According to r2SCAN+rVV10, a short-circuited metal-insulator-metal stack (metal: Mo(110), insulator: wurtzite Al0.67Sc0.33N(0001)) (8 cation planes thick, ordered alloy with zigzag chains of the rarer cation, bcc Mo strained to fit the film, abrupt single-domain model, polarized from bottom to top, with one N vacancy in the layer of cation plane 3 from the bottom, one per 83 Å², neutral cell, planes counted from the interface that the polarization points away from) (remark: not checked against measurements) has a defect-induced band shift relative to the Fermi level in cation plane 1 of -0.08 eV, a defect-induced band shift relative to the Fermi level in cation plane 2 of -0.18 eV, a defect-induced band shift relative to the Fermi level in cation plane 3 of -0.45 eV, a defect-induced band shift relative to the Fermi level in cation plane 4 of -0.27 eV, a defect-induced band shift relative to the Fermi level in cation plane 5 of -0.22 eV and a defect-induced band shift relative to the Fermi level in cation plane 6 of -0.15 eV.